Computed values

## isolated neutral K–Ti atom pair, lowest state found, φ defined by V(r) = (Z_1Z_2e²/4πε_0r)φ(r)
scalar-relativistic r2SCAN results
remark: not checked against measurements; r2SCAN's free Ti atom has a configuration that isn't the lowest in CCSD(T)
φ(r = 2.4 Å): 8.46e-05
φ(r = 2.6 Å): -6.5e-05
φ(r = 2.8 Å): -0.000176

## hydroxylated α-Al₂O₃ substrate, (0001) face, bridging OH site density 15.3 nm⁻², reaction O-SiMe2(NMe2)* + H2O → O-SiMe2(OH)* + HNMe2 (co-reactant's ligand exchange; following O-H* + SiMe2(NMe2)2 → O-SiMe2(NMe2)* + HNMe2; the grafted Si is bonded to one O of the surface), A = 1.37 nm² per surface cell
ωB97M-V//r2SCAN+rVV10 results
remark: not checked against measurements
E_ads before reaction (negative = bound): -0.61 eV
reaction energy from separated reactants to separated products: -0.31 eV
energy change from the separated reactants to the separated products, at the energetically preferred site found: -0.49 eV
product-complex energy relative to the separated reactants (products adsorbed, not yet desorbed): -0.86 eV
energy needed to release the adsorbed product into the gas phase: 0.55 eV